| crystal | case | theory | remark | C_Q(¹⁷O) [MHz] | η (EFG) |
|---|---|---|---|---|---|
| amorphous InGaZnO4 of low density (5.24 g/cm³) | O atom (bonded to 2 Ga and 1 Zn; 2.87 Å from the defect) at an O vacancy holding one H (charge -1; as H on metal; the missing O was bonded to 1 Ga and 2 Zn; nearest metals Zn at 1.3 Å, Zn at 1.6 Å, Ga at 1.7 Å, In at 3.1 Å and Zn at 3.5 Å) | r2SCAN meta-GGA | such values missed their lab check; a learned potential made the glass; metals trap two of the electrons, and in HSE06 such forms are almost never as stable as charge +1 | 5.14 | 0.79 |